DFT results

Within r²SCAN+rVV10, the etch step F(g) → F (on the site's own Sn), with none of the surface's bonds parted (the first reaction of F• near the Sn-Si back bond of (*Si)2SnF2; once the site has reacted with 1 F2; Sn in place of the reacting Si atom) on Si(100)-(2×1) passivated with one F per dimer atom (two per dimer) (in-plane supercell area: 1.18 nm2) (remark: this method missed its lab check on barriers; a barrierless path may exist; another bond may react more easily; its electronic state is in doubt; semilocal DFT tends to lower or remove radicals' barriers; the etchant has already bound at the start; the saddle covers only part of the step; the saddle may be that of another motion) is found to have a reverse barrier of 0.16 eV.
The etch step (*N)2SiF2 + Cl(g) → (*N)SiClF2 + *N• (Cl• breaking the Si-N back bond, from the Si side; once the site has reacted with 1 HF) on amorphous Si3N4 with 4.3 F and 4.3 NH per nm² (bonded neighbors of one Si in the initial state: F (1.58 Å), F (1.58 Å), N (1.73 Å), N (1.74 Å), lateral cell area 1.16 nm²) was studied in r²SCAN+rVV10 (remark: this method missed its lab check on barriers; a barrierless path may exist; a higher saddle may lie on the way; a lower path may exist; any barrier to the etchant's arrival is left out; its edge-sharing tetrahedra may be unusually reactive; one patch of a glass that a learned potential made; one site of one small amorphous model; semilocal DFT tends to lower or remove radicals' barriers; the product is barely a minimum; the saddle covers only a later part of the step; the saddle covers only part of the step; the surface is metastable, as it has a lower form), where its reverse barrier equals 0.00 eV.
Within r²SCAN+rVV10, the etch step *NH2 + *NH → *N + NH3(g) (NH3 forming from NH2 and a neighbouring NH; once the site has reacted with 3 HF) on unpassivated TiN(100) surface (in-plane supercell area: 1.16 nm2) (remark: not checked against measurements; a higher saddle may lie on the way; the initial surface may have a lower form; the reference surface relaxed to a lower form; the saddle covers only a later part of the step; the saddle covers only part of the step) is found to have a reverse barrier (from the adsorbed products) of 1.45 eV.
Within RPBE//r²SCAN+rVV10, the reaction GeH3* + H* → GeH2* + H2(g) (elimination from an adsorbed fragment; the group's H leaves with the other site's H) at the two atoms of one dimer (Ge-GeH3 and Ge-H) on otherwise H-terminated Si(001)-(2×1) (2.36 nm² simulation cell) (remark: not checked against measurements; the path's product lies well above the lowest) is found to have a reverse barrier (from the adsorbed products) of 0.02 eV.
Within LC-ωPBE, Ge_2O≡Ge dangling bond near the Ge(001)/SiO2 interface (0.6 Å into the Ge from interface 1, total charge 0, reaction: Ge• + HCl → Ge-Cl + H) (remark: one path at one site in one model; a route with other bond changes is lower; the released atom ends up bonded, not free; an end point may not be fully relaxed; may include a change elsewhere in the stack; more than one step, with one saddle converged; not checked against measurements) is found to have a reverse barrier of 1.25 eV.
The etch step *GaF + HF(g) → *GaF-F + H (on 1 N) (HF splitting its H-F bond) on (10-10) face of GaN with one F adsorbed on each topmost Ga site and one H on each topmost N site (lateral cell size: 0.99 nm²) was studied in RPBE//r²SCAN+rVV10 (remark: not checked against measurements; a higher saddle may lie on the way; the saddle covers only a later part of the step; the saddle covers only part of the step), where its reverse barrier equals 1.10 eV.
Within RPBE//r²SCAN+rVV10, the reaction GaMe3 → GaMe2* + Me* (dissociative adsorption) on bare alpha-quartz SiO2 (0001) with bridging-oxygen (siloxane) termination (computational cell spanning 1.44 nm^2) (remark: r2SCAN+rVV10 missed its lab check on barriers; another bond may react more easily; may be largely strain) is found to have a reverse barrier of 0.14 eV.
Within RPBE//r²SCAN+rVV10, the reaction Hf(NMe2)4 → Hf(NMe2)3* + NMe2* (dissociative adsorption) on bare AlN film surface, (10-10) orientation (0.93 nm² simulation cell) (remark: r2SCAN+rVV10 missed its lab check on barriers; a barrierless path may exist; a higher saddle may lie on the way; a lower path may exist; crowded by its periodic images; the saddle covers only a later part of the step; the saddle covers only part of the step) is found to have a reverse barrier of 0.17 eV.
Within RPBE//r²SCAN+rVV10, the etch step (*Ge)SiHCl2 + H(g) → *Ge• + SiH2Cl2(g) (H• breaking the last Si-Ge back bond, from the Si side) on Ge(111) with one H on each top Ge atom (in-plane supercell area: 1.25 nm2) (remark: r2SCAN+rVV10 missed its lab check on barriers; any barrier to the etchant's arrival is left out; its electronic state is in doubt; semilocal DFT tends to lower or remove radicals' barriers; the saddle covers only a later part of the step; the saddle covers only part of the step) is found to have a reverse barrier (from the adsorbed products) of 0.96 eV.